Simulation summary

| compound | space group | system | functional | remark | result | lab value |
|---|---|---|---|---|---|---|
| Mo5Nb3 | P4/mmm | - | WC | - | electronic DOS in a window of about ±0.2 eV centered on the Fermi energy 0.506 states/eV per atom | - |
| chalcopyrite cadmium tin diarsenide | - | - | HSE06 | - | theoretical VBM–CBM gap 0.21 eV | band gap 0.26 eV (chalcopyrite, 0 K) |
| Ba4BiTaO8 | Cmmm | - | BEEF-vdW | - | atomic volume 18.3 Å³ per atom | - |
| Sr2CuRuFe2Si4 | C222 | - | r2SCAN+rVV10 | - | ΔHf -0.40 eV per atom | - |
| Fr2Cs2CuBr3 | Cmmm | - | BLYP+SOC | - | CBM effective mass 0.57 m_e | - |
| ScW2B6 | P6/mmm | - | r2SCAN | - | atomic volume 8.9 Å³ per atom | - |
| SnGe3 | P-4m2 | (001) in-plane biaxial strain of +0.5% | HSE06 | - | theoretical VBM–CBM gap 0.00 eV | - |
| Zr3N | R-3c | - | PBEsol | - | elastic stiffness coefficient c33 234.8 GPa; elastic stiffness coefficient c44 74.99 GPa; ν_VRH 0.290; polycrystalline longitudinal elastic wave velocity vl 5.886 km/s; vt (polycrystal) 3.200 km/s; elastic Debye temperature θD 408.1 K | - |
| VAl | R-3m | - | PET-MAD-S 1.6 (machine-learned potential) | - | ΔE relative to Cmmm 145.7 meV atom⁻¹ | - |
| AuInTe2 | P-4m2 | - | PET-OMAD-S (machine-learned potential) | without LO-TO splitting | ω_max(Γ) 162 cm⁻¹ | - |
| rhombohedral lithium metaniobate | R3c | -1.2% uniaxial strain parallel to [0001] | HSE06 | - | theoretical VBM–CBM gap 5.05 eV | unstrained LiNbO3 (R3c): band gap 4.0 eV (approximate) |
| Cd5S4Te | I-4m2 | - | Stillinger-Weber (force field) | - | atomic volume 26.5 Å³ per atom | - |
| hcp Ag | P63/mmc | +4.5% shear strain between [0001] and [11-20] | HSE06 | - | electronic DOS in a window of about ±0.2 eV centered on the Fermi energy 0.252 states/eV per atom; average vF 14.57 10⁵ m/s; energy relative to the unstrained structure 1.915 meV atom⁻¹; shearing stress 1.075 GPa | - |
| strontium tellurate | R-3m | - | N12 | - | lowest zone-center optical phonon frequency (negative if imaginary) -60.72 cm⁻¹; orientationally averaged electronic relative permittivity εr,∞ 6.135; long-wavelength index of refraction (isotropic average) 2.477 | - |
| NaAgF6 | R-3 | +2% uniaxial strain parallel to [1-100] | evGW@r2SCAN | - | theoretical VBM–CBM gap 6.77 eV | - |
| Ta3Pd2 | I4/mmm | - | PET-MAD-S 1.6 (machine-learned potential) | - | bulk modulus B 177 GPa | - |